Computed values

PET-OMat-S (machine-learned potential) run on In2CuS2Se2 [C2], neutral vacant S site, 35-atom cell, from the pure elements finished: defect formation energy = 0.70 eV
r2SCAN run on LaY3O6 [R3], neutral Y vacancy (site 3 of 3), 70-atom cell, from the pure elements finished: defect formation energy = 13.89 eV
r2SCAN run on AlZnPdTi [F-43m], neutral Ti on the Pd site, 32-atom cell, from the pure elements finished: defect formation energy = 1.12 eV
vdW-DF2 run on Zn3Au6Sr2 [R-3c], neutral O interstitial, 44-atom cell, from the pure elements (remark: doubtful: it includes the strain energy of another functional's geometry) finished: defect formation energy = -1.60 eV
r2SCAN run on ZnCd2SSe2 [P3m1], neutral vacant Se site (site 2 of 4), 36-atom cell, from the pure elements finished: defect formation energy = 2.71 eV
PBEsol run on Mo2WTaN4 [C2], neutral W on the Mo site (site 2 of 2), 24-atom cell, from the pure elements finished: defect formation energy = 0.41 eV
LDA run on AlIn3N3As [P3m1], neutral As on the In site (site 2 of 3), 32-atom cell, from the pure elements (remark: doubtful: it includes the strain energy of another functional's geometry) finished: defect formation energy = 2.35 eV
r2SCAN run on Sn3CuSr3 [P-1], neutral vacant Sn site (next to 3 Cu), 28-atom cell, from the pure elements finished: defect formation energy = 1.56 eV
SevenNet-0+D3(BJ) (machine-learned potential) run on Li6CuB4O10 [P1], neutral Li vacancy (site 2 of 6), 42-atom cell, from the pure elements finished: defect formation energy = 2.98 eV
r2SCAN run on ordered Ge0.2Si0.8 [I41/a], neutral vacant Si site, 40-atom cell, Si-rich finished: defect formation energy = 3.90 eV
r2SCAN+SOC run on Rh2IrW [Amm2], neutral Rh on the W site (site 1 of 2), 32-atom cell, from the pure elements (remark: doubtful: it includes the strain energy of another functional's geometry) finished: defect formation energy = 1.51 eV
SCAN+rVV10 run on Ba4N2HBr [R-3m], neutral vacant Ba site (3-fold site), 32-atom cell, from the pure elements (remark: doubtful: it includes the strain energy of another functional's geometry) finished: defect formation energy = 3.94 eV
optB88-vdW run on ZnLaCa [I4mm], neutral La on the Ca site, 27-atom cell, from the pure elements (remark: doubtful: it includes the strain energy of another functional's geometry) finished: defect formation energy = 0.16 eV
PET-OMat-S (machine-learned potential) run on ordered W0.5Mo1.5CuAl5 [Cmmm], neutral vacant Cu site, 32-atom cell, from the pure elements finished: defect formation energy = 1.30 eV
PBEsol run on ordered Cd0.875Hg0.125S0.875Se0.125 [R3m], neutral vacant S site (site 1 of 7), 48-atom cell, from the pure elements finished: defect formation energy = 2.74 eV
PBEsol run on Cu12Sr [C2/m], neutral Cu self-interstitial, 26-atom cell, Cu-rich finished: defect formation energy = 1.49 eV